1. Ba₂TiS₄ in P2₁/c: r2SCAN+rVV10 elastic constant C46 -1.0 GPa
2. CaLaRhGe₂ in C2/m: r²SCAN (remark: metallic, and in good metals electrons carry most of the heat) B/G 2.61, longitudinal acoustic velocity 4.19 km/s, v_t 2.11 km/s, average sound velocity 2.36 km/s, T_Debye 246 K, κ_ph,min 0.57 W m-1 K-1
3. Am₃TaO₇ in Cmcm: r²SCAN net spin moment 1.64 μB per atom
4. CaLa2Cu in Cmcm: r²SCAN imaginary part of the interband dielectric function at 3 eV 6.5, imaginary part of the interband dielectric function at 5 eV 4.0
5. BiMgF₆ in P-31c: HSE calculated smallest valence-to-conduction band separation at the same k-point 1.58 eV, bandgap calculated with spin–orbit coupling (SOC) 1.31 eV
6. FeCuZn2 in R-3m: r²SCAN shortest Cu–Zn bond length 2.59 Å, shortest Fe–Zn bond length 2.62 Å
7. Na2AcIO6 in P21/c: r2SCAN + spin-orbit coupling spin splitting ΔE_VB 0.00 meV, coefficient α of the SOC-induced valence-band spin splitting 0.00 eV Å, CB spin splitting 0.00 meV, conduction-band spin-splitting coefficient α 0.00 eV Å
8. NbPdAuZn in P4mm: r²SCAN imaginary part of the interband dielectric function at 0.5 eV 92, imaginary part of the interband dielectric function at 0.75 eV 44, imaginary part of the interband dielectric function at 1 eV 35, imaginary part of the interband dielectric function at 1.25 eV 31, imaginary part of the interband dielectric function at 1.5 eV 26, imaginary part of the interband dielectric function at 2 eV 16
9. TlLaGeS₄ in P2₁/m: r2SCAN+rVV10 energy spacing of the two uppermost valence bands 0.05 eV
10. CaTeO₃ in P2₁/c: r²SCAN energy spacing of the two uppermost valence bands 0.00 eV
11. Ni2ZrSb in P63/mmc: r²SCAN volume per atom 15.8 Å^3/atom
12. Hf₃CoGe₃ in C2/m: r²SCAN DOS at E_F with SOC 0.40 per eV per atom
13. LiMnNp2O8 in Cmmm: r2SCAN+U average Bader charge of Li 0.92 e, average Bader charge of Mn 1.90 e, average Bader charge of Np 2.86 e, average Bader charge of O -1.07 e
14. Mg₃₀SnVO₃₂ in P4/mmm: r2SCAN+U shifted to the HSE06 gap energy at which direct absorption first reaches 1 per micrometre 3.36 eV, calculated blueshift of the absorption onset from the bandgap 0.39 eV, energy at which direct absorption first reaches 10 per micrometre 3.61 eV, direct absorption coefficient at 589 nm 0.00 per μm, limiting efficiency of a 0.5-micrometre-thick solar cell based on the direct absorption spectrum 1.7 %
15. Mn₃SnO₈ in P6₃mc: r2SCAN+U magnitude of the Mn spin magnetic moment with spin-orbit coupling 2.66 μ_B, net spin moment μ_S from a spin-orbit calculation 9.00 μB per formula unit
16. RbGeVSe₃ in P2₁/m: r2SCAN+rVV10 average Bader charge of Rb 0.81 e, average Bader charge of Ge 0.57 e, average Bader charge of V 1.38 e, average Bader charge of Se -0.92 e